First-principles data

shorted FeCAP made of (001)-oriented Pca21 HfO₂ and W(110) electrodes, 8 cation planes thick, bcc W strained to fit the film, abrupt single-domain model, polarization counted from cubic fluorite, with 1/2 O removed and 1/2 N added for each outermost cation at its top interface, polarized toward the top interface, at the interface that the polarization points toward
functional: r2SCAN+rVV10
remark: not checked against measurements; the film reconstructed here
areal density of contacts from the film's N to the electrode's W: 11.5 per nm²
shortest length of contacts from the film's N to the electrode's W: 2.09 Å
mean length of contacts from the film's N to the electrode's W: 2.17 Å
areal density of contacts from the film's O to the electrode's W: 6.4 per nm²
shortest length of contacts from the film's O to the electrode's W: 2.17 Å
mean length of contacts from the film's O to the electrode's W: 2.20 Å